HF attack on SiH3–OSiH3 (molecular model of hydridosilsesquioxane) in water with cleavage of the Si–O bond, microsolvated by 3 extra waters, 1 mol/L etchant, associative route by B3LYP-D4/C-PCM (remark: this method missed its lab check) → free-energy increase ΔG at 25 °C between the two states identified by ωB97M-V as setting the barrier 61.9 kJ mol⁻¹
non-crystalline InGaZnO4 formed by cooling at 270 kelvin per picosecond, O atom (bonded to 1 In, 1 Ga and 2 Zn; 3.26 Å from the defect) at interstitial H (charge -1; as a hydroxyl; nearest metals Zn at 2.4 Å, Zn at 2.4 Å, In at 2.5 Å, Ga at 2.6 Å and In at 2.6 Å) by HSE06 on r2SCAN geometries (remark: such values missed their lab check; a learned potential made the glass; metals trap two of the electrons, and in HSE06 such forms are almost never as stable as charge +1) → ¹⁷O quadrupole coupling C_Q (eQV_zz/h) -3.51 MHz
amorphous multicomponent oxide with In, Ga and Zn cations in a mole ratio of 4:2:3, O atom (bonded to 1 In and 2 Ga at 1.84 to 2.13 Å), defect-free, melt-quenched sample 6 by HSE06 on r2SCAN geometries (remark: such values missed their lab check; a learned potential made the glass) → ¹⁷O quadrupole coupling C_Q (eQV_zz/h) 6.09 MHz
cubic Ag3 Pt1 (space group Pm-3m), relaxed using the r2SCAN functional by PBEsol → ρλ at constant λ 10.1 ×10⁻¹⁶ Ω m²
NaCl-type AlN with 12.5% Zn and 12.5% Zr substitution on the cation sublattice, no applied stress, one SQS realization with cell contents Al36Zn6Zr6N48 by r2SCAN+rVV10 → mean atomic charge of Al from Bader analysis 2.53 e, mean atomic charge of Zr from Bader analysis 2.37 e, mean atomic charge of Zn from Bader analysis 1.18 e, mean atomic charge of N from Bader analysis -2.34 e
benzotriazole adsorbed on bare Cu(111), adsorbed without dissociation, 1.14/nm² by rev-vdW-DF2 → shortest N(adsorbate)-Cu(surface) bond length 2.08 angstrom
amorphous Si3N4 with 4.3×10¹⁴ cm⁻² NH2 and 4.3×10¹⁴ cm⁻² NH, reaction RuO4 → RuO4* (in which the surface's Si-N bond parts) at a full inhibitor layer of 1,2,4-triazole (bound by triazole + NH2* → C2H2N3* + NH3; 3.4 per nm²), supercell area 1.16 nm², p_gas = 10 Pa by transition-state theory on r2SCAN+rVV10 (remark: not checked against measurements; a structure isn't fully relaxed; from a constrained structure, not a true saddle; its edge-sharing tetrahedra may be unusually reactive; one patch of a glass that a learned potential made; the slab has a lower form; with estimated vibrations) → log10 of the frequency factor for reaction of the adsorbed molecule in s⁻¹ at 250 °C 12.3, log10 k_fwd (k_fwd in s⁻¹, adsorbed reactant) at 250 °C -19.7
the reaction Al(hfac)(CH3)* → Al(CH3)* + hfac* on Ru(0001), hfac: hexafluoroacetylacetonate by harmonic transition-state theory on RPBE//rev-vdW-DF2 → log10 of the rate constant of the forward reaction in s⁻¹ at 200 °C 1.0, log10 of the rate constant of the forward reaction in s⁻¹ at 300 °C 3.2, log10 of the rate constant of the forward reaction in s⁻¹ at 400 °C 4.8, log10 of the reverse rate coefficient in s⁻¹ per surface site at 300 °C, for unit coverages of the reacting species 9.8
a free-standing (001) film of 6 cation layers cut from monoclinic (P21/c) Hf0.5Zr0.5O2, Hf and Zr in alternate planes, with 4 H2O taken up on each face per 27 Å² cell by HSE06 on r2SCAN+rVV10 geometries (remark: not checked against measurements) → E − E_ref (ref.: bulk monoclinic P21/c with isolated H2O at 0 K) -163.3 meV per cation, energy of the parent bulk crystal relative to the bulk monoclinic (P21/c) phase 0.1 meV per cation
pair of neutral Cs and Hf atoms in vacuum, lowest-lying state found, unrestricted orbitals by scalar-relativistic PBE0 (remark: unlike r2SCAN's) → N↑ − N↓ at 0.5 Å separation 3, N↑ − N↓ at 1.3 Å separation 5
SiH3(NiPr2) adsorbed on bare Mo(110), coverage 0.89 per nm², intact by r2SCAN+rVV10 (remark: at best metastable, as a reacted form is lower in r2SCAN+rVV10) → shortest Si(adsorbate)-Mo(surface) bond length 2.54 angstrom, shortest N(adsorbate)-Mo(surface) bond length 2.43 angstrom, shortest H(adsorbate)-Mo(surface) bond length 1.80 angstrom, largest Si-H bond length change, adsorbed minus free molecule 0.224 angstrom, largest Si-N bond length change, adsorbed minus free molecule 0.140 angstrom, largest C-N bond length change, adsorbed minus free molecule 0.044 angstrom
a-Al2O3 slab with 7.2 surface OH per nm², tricarbonyl(trimethylenemethane)ruthenium adsorbed on a full inhibitor layer of acetylacetone (enol) (bound by Hacac + OH* → C5H7O2* + H2O; 3.6 per nm²), less one molecule per cell,, 1.11 nm² supercell by HSE06-D3(BJ)//r2SCAN+rVV10 (remark: not checked against measurements; one patch of a glass that a learned potential made; the slab has a lower form) → adsorption energy for molecular (undissociated) adsorption, negative if favourable -0.47 eV
gaseous CHBrI, name: bromoiodomethyl radical by ωB97M-V//ωB97X-D3(BJ) → adiabatic ionization potential 7.92 eV
Si• with Ge, O and Si back bonds near the interface of HfO2/SiO2 on Si0.75Ge0.25(001) coherently strained to Si, 0.6 Å into the Si0.75Ge0.25 from interface 1, the upper (001) face of Si0.75Ge0.25 against SiO2, total charge 0, reaction: Si• + HF → Si-F + H by HISS (remark: one path at one site in one model; the released atom ends up bonded, not free; an end point may not be fully relaxed; the reactants have a lower arrangement; not checked against measurements) → activation barrier in the forward direction 1.18 eV, reaction energy, ΔE -0.84 eV
atomic H adsorbed on bare monoclinic HfO2(-111), 0.76 adsorbates per nm² by ωB97M-V//r2SCAN+rVV10 (remark: not checked against measurements) → energy of adsorption, negative when adsorption is favorable -1.13 eV, adsorption energy referenced to half a gas-phase H2 molecule 1.23 eV
reaction SiCl4* → SiCl3* + Cl* on Si-terminated tetragonal MoSi2(112) precovered with 3.2 CH per nm², surface cell area 1.24 nm² by r2SCAN+rVV10//rev-vdW-DF2 (remark: the same calculation in rev-vdW-DF2 missed its lab check on clean surfaces' barriers; the saddle is mainly another motion than the bond's breaking) → forward activation barrier from the adsorbed reactant 0.49 eV, activation energy of the reverse reaction from the separately adsorbed products 2.39 eV, apparent activation energy relative to the gas-phase reactant 0.00 eV, transition-state energy relative to that on the clean surface, both referenced to the gas phase -0.53 eV
the gas-phase abstraction SiH3N(CH3)2 + H → SiH3N(CH2)(CH3) + H2 by PW6B95-D3(BJ)//ωB97X-D3(BJ) (remark: the same calculation in ωB97M-V missed its lab check on activation energies) → ΔH‡ (298 K, doublet path, vs. separated reactants) 4.0 kJ mol⁻¹
pair of neutral Cl and Mn atoms in vacuum, lowest electronic state found, relative to the separated-atom limit by scalar-relativistic Hartree-Fock (remark: not checked against measurements) → two-body interaction energy at 1.8 Å separation -0.205 eV, two-body interaction energy at 2 Å separation -2.355 eV
bare TiN(100), reaction Mo(C6H6)2 → C12H11Mo* + H* (by C-H scission, on the surface's metal atoms) at a full inhibitor layer of aniline (bound by aniline → C6H6N* + ½ H2; 4.5 per nm²), 1.78 nm² cell, gas at 10 Pa by transition-state theory on optB88-vdW//r2SCAN+rVV10 (remark: not checked against measurements; a spectator ligand has slipped on or left its metal; a structure isn't fully relaxed; with estimated vibrations) → log10 of the reactive sticking probability at 250 °C -37.5
monoclinic ZrO2, substitutional Sn on the Zr site, q = +1, S = 1/2, approximately C1 symmetry by HSE06 → total net spin on oxygen atoms 1.04 electrons, total net spin on tin atoms -0.01 electrons, total net spin on zirconium atoms -0.03 electrons
wurtzite BeO (space group P63mc), H on O's site, charge -1, H relaxed off the site, like an interstitial beside a vacancy, no free-carrier scattering, 1e20 defects/cm³ by PBEsol (partly with r2SCAN force constants) + T-matrix and Boltzmann transport (remark: the same calculation in r2SCAN missed its lab check on dopants that give free carriers; the defect's scattering is probably a little low) → κ_lat perpendicular to c at 300 K 166 W/mK, κL ∥ c at 300 K 175 W/mK
shorted thin-film capacitor of wurtzite-structured GaN(0001) with N-terminated TiN(111) as top and bottom electrodes, sharp-interface monodomain model, 8 cation planes, TiN (NaCl prototype, Fm-3m) strained to the film's in-plane cell by r2SCAN+rVV10 (remark: this method missed its lab check; the electrode is strained by up to 6.6%; an electrode reconstructed; sensitive to the k-mesh; includes any change in the interface's bonding) → ΔΦB for electrons (P away from electrode − P toward electrode) 0.10 eV, Φn(P away from electrode) − Φn(P toward electrode), scaled to a thick film 0.10 eV, screening length λ_eff 0.003 angstrom
the gas-phase ion-pair formation e⁻ + SeMe(NHMe) → Se(NHMe)⁺ + CH3⁻ + e⁻ by ωB97M-V//ωB97X-D3(BJ) (remark: not checked against measurements) → reaction threshold energy from thermochemistry at 0 K 10.31 eV
gaseous GeH(OMe)2, name: hydridodimethoxogermanium by ωB97X-D3(BJ) → ZPVE 2.487 eV
the reaction NbCp(CO)4(g) + Si2H6(g) → NbSi2(s) + 5/3 CH3CCH(g) + 4 CO(g) + 13/6 H2(g) by optB88-vdW//rev-vdW-DF2 (remark: this method missed its lab check, putting depositions too far uphill) → electronic contribution to the reaction energy 4.27 eV, ΔG_rxn (200 °C, each gas at 1 bar) 0.13 eV, ΔG_rxn (300 °C, each gas at 1 bar) -0.67 eV, ΔG_rxn (400 °C, each gas at 1 bar) -1.46 eV
Si(001)-(2×1):Cl surface, apart from the reacting sites, reaction GeH4(g) → GeH3* + H* (dissociative adsorption) at the two atoms of one dimer (bare Si and bare Si), 2.36 nm² surface cell by transition-state theory on HSE06-D3(BJ)//r2SCAN+rVV10 with a ωB97M-V cluster correction (remark: r2SCAN+rVV10 missed its lab check on barriers) → log10 of the reaction rate per free site in s⁻¹ from the gas at 1 Torr and 400 °C 4.3, log10 of the reaction rate per free site in s⁻¹ from the gas at 1 Torr and 600 °C 4.0, log10 of the reaction rate per free site in s⁻¹ from the gas at 1 Torr and 800 °C 3.8, log10 of the reaction rate per free site in s⁻¹ from the gas at 1 Torr and 1000 °C 3.8, log10(k/s⁻¹) from the adsorbed state at 400 °C 9.6, log10(k/s⁻¹) from the adsorbed state at 600 °C 10.2
polar Pca2₁ ZrO2 containing Ba on 6.25% of cation sites together with compensating O-site vacancies on 3.12% of O sites, (001) thin film under -2% epitaxial strain, equal biaxial, one Zr30Ba2O62 SQS supercell, single-domain, Cartesian 1 along the longest lattice vector of the polar cell, 3 along +P with fluorite as the zero of polarization by r2SCAN+rVV10 (remark: not checked against measurements) → elastic stiffness C11 392 GPa, elastic stiffness C22 312 GPa, elastic stiffness C33 344 GPa, elastic stiffness C23 121 GPa, elastic stiffness C13 122 GPa, elastic stiffness C12 166 GPa
gas-phase dissociative ionization e⁻ + AlCl2(NEtMe) → AlCl2 + NEtMe⁺ (rearranged) + 2 e⁻ by PBE0-D3(BJ)//ωB97X-D3(BJ) (remark: not checked against measurements) → reaction threshold energy from thermochemistry at 0 K 9.02 eV
Na interstitial defect in hydrogenated amorphous silicon nitride with excess Si (SiN:H, 13 at.% H), charge state 0, averaged over the lowest-energy site in each cell by r2SCAN (remark: not checked against measurements; the glass is a bond-switching model; charge or spin leaves the guest in some cells) → solution energy referenced to bulk Na -0.23 eV, solution energy relative to a free Na atom -1.30 eV
isolated system of two neutral cesium atoms, energy: CM frame, scattering: classical, potential: repulsive part, state: lowest found by scalar-relativistic Hartree-Fock (remark: not checked against measurements) → cross section for momentum transfer at an energy of 100 eV 7.43 Å², cross section for momentum transfer at an energy of 300 eV 4.33 Å², cross section for momentum transfer at an energy of 1000 eV 2.26 Å², cross section for momentum transfer at an energy of 3000 eV 1.17 Å²
SiO2/Si3N4 stack, N atom (bonded to 3 Si at 1.67 to 1.84 Å; 1.8 Å from the defect's centre; 1.8 Å into the amorphous Si3N4 from the interface) at a Si dangling bond (backed by two N and one O) (charge 0; spin moment 1 μB; 0.7 Å into the amorphous Si3N4 from the interface) in a stack by PBEsol ΔSCF on HSE06 geometries (remark: atoms' shifts narrowly missed their lab check; one small model of the interface; the mean of any spin-split line) → N 1s chemical shift relative to the same atom in the absence of the defect -0.04 eV
Σ9 (114)[1-10] symmetric tilt grain boundary in bcc W, loaded normal to the GB at 0 K, lateral dimensions fixed, 34-site bicrystal, minimum width 4.5 Å, GB spacing 13 Å, 520 eV cutoff, strain relative to the clean bicrystal length, tension positive by PBEsol → normal stress σn (ε = 14.25%) 35.9 GPa